Computed values

Cr3Fe [P2/m] / DFT-r2SCAN / free-carrier plasma frequency 1.22 eV / root-mean-square Fermi velocity 2.51 ×10⁵ m/s / electrical resistivity times electron MFP 114 ×10⁻¹⁶ Ω m² / minimum plasma frequency 1.17 eV / ωp,max 1.27 eV / electrical resistivity times electron mean free path (ρ·λ) for transport along the best axis 93.3 ×10⁻¹⁶ Ω m²